## MgNiMoO(PO4)2 (Pnma)
r2SCAN+U results
m*_DOS (electrons): 6.6 m_0
conduction band effective density of states N_c at room temperature: 4.3e+20 per cm³
gap to the next-higher conduction band in the same spin channel: 0.00 eV
ΔE from CBM to opposite-spin CBM: 1.11 eV
m_h: 2.8 m_0
m_h* (DOS): 2.8 m_0

## TcNaRbCl6 (No. 163)
r2SCAN+rVV10 results
m*_DOS (electrons): 14 m_0
conduction band effective density of states N_c at room temperature: 1.3e+21 per cm³
gap to the next-higher conduction band in the same spin channel: 0.00 eV
m_h: 6.3 m_0
m_h* (DOS): 5.8 m_0
effective valence band density of states (300 K): 3.5e+20 per cm³

## MnCaO3 (No. 74)
r2SCAN+U results
m*_DOS (electrons): 1.7 m_0
conduction band effective density of states N_c at room temperature: 5.8e+19 per cm³
gap to the next-higher conduction band in the same spin channel: 0.12 eV
m_h: 1.8 m_0
m_h* (DOS): 4.1 m_0
effective valence band density of states (300 K): 2.1e+20 per cm³

## V2O2F3 (No. 9)
r2SCAN+U results
m*_DOS (electrons): 12 m_0
conduction band effective density of states N_c at room temperature: 9.9e+20 per cm³
gap to the next-higher conduction band in the same spin channel: 0.09 eV
m_h: 7.9 m_0
m_h* (DOS): 12 m_0
effective valence band density of states (300 K): 1e+21 per cm³

## Cs4CmO4 (No. 12)
r2SCAN+rVV10 results
m*_DOS (electrons): 10 m_0
conduction band effective density of states N_c at room temperature: 8.1e+20 per cm³
gap to the next-higher conduction band in the same spin channel: 0.90 eV
m_h: 7.3 m_0
m_h* (DOS): 7.7 m_0
effective valence band density of states (300 K): 5.4e+20 per cm³

## C24H40FeN2O4 (P-1)
r2SCAN+rVV10 results
m*_DOS (electrons): 13 m_0
conduction band effective density of states N_c at room temperature: 1.2e+21 per cm³
gap to the next-higher conduction band: 0.36 eV
m_h* (DOS): 24 m_0
effective valence band density of states (300 K): 2.9e+21 per cm³
energy offset between the first and second valence bands: 0.05 eV

## Mo2AlCsO8 (No. 164)
r2SCAN meta-GGA results
m*_DOS (electrons): 7.2 m_0
conduction band effective density of states N_c at room temperature: 4.9e+20 per cm³
gap to the next-higher conduction band: 0.00 eV
m_h: 3.2 m_0
m_h* (DOS): 4.9 m_0
effective valence band density of states (300 K): 2.7e+20 per cm³

## NpLi2Rb2Se4 (No. 12)
r2SCAN+rVV10 results
m*_DOS (electrons): 10 m_0
conduction band effective density of states N_c at room temperature: 8.4e+20 per cm³
gap to the next-higher conduction band in the same spin channel: 0.00 eV
m_h: 2.4 m_0
m_h* (DOS): 2.6 m_0
effective valence band density of states (300 K): 1e+20 per cm³